First-principles data

monoclinic HfO2 in P21/c, W on Hf's site next to interstitial H, net spin 1 μB at charge +2 and 2 μB at charge +1, in a metastable form at charge +1 by HISS (remark: the pair isn't bound at some charges; such values missed their lab check) → lattice relaxation energy in charge state +2, starting from the relaxed structure of charge state +1 1.04 eV, electron–phonon coupling strength (Huang–Rhys factor) in charge state +2, from the geometry of charge state +1 19, effective phonon energy ħΩ in charge state +2, along the +2/+1 configuration coordinate 49 meV, lattice relaxation energy in charge state +1, starting from the relaxed structure of charge state +2 1.08 eV, electron–phonon coupling strength (Huang–Rhys factor) in charge state +1, from the geometry of charge state +2 20, effective phonon energy ħΩ in charge state +1, along the +2/+1 configuration coordinate 48 meV
4H-silicon carbide in P6_3mc, complex formed by an O dopant on a C site and a S dopant on a C site (O_C–S_C), 4H polytype, charge 0, on the C site with 4 Si at 1.89 Å and the C site with 4 Si at 1.88 to 1.90 Å, atom: S with 4 Si at 2.12 to 2.58 Å and 1 O at 2.44 Å, part of the defect by PBEsol ΔSCF on r2SCAN geometries (remark: such values missed their lab check, which had only other elements) → S 2p XPS chemical shift vs. S on the C site (q = +2) -1.55 eV
amorphous In-Ga-O with In:Ga = 1:1, O atom (bonded to 3 In and 1 Ga; 3.62 Å from the defect) at an O vacancy (charge 0; the missing O was bonded to 2 In and 2 Ga; nearest metals Ga at 1.3 Å, In at 1.9 Å, In at 2.2 Å, Ga at 2.6 Å and Ga at 3.6 Å) by r²SCAN (remark: not checked against measurements; a learned potential made the glass; with the core hole its sign may differ) → initial-state O 1s core-level shift (CLS) from the mean O binding energy in the defect-free film 0.20 eV, initial-state chemical shift of the O 1s XPS binding energy from the same atom's defect-free value -0.21 eV
adsorbed Au monomer on Cu(100) stretched biaxially by 3% by r2SCAN+rVV10 → d(ad–Cu), shortest, most stable site 2.52 Å, elevation above the unadsorbed surface's outermost atom at the energetically lowest site 1.70 Å, q_Bader at the most stable adsorption site -0.41 e, adatom local spin magnetic moment, magnitude, by Hirshfeld analysis at the energetically most favourable site 0.00 μ_B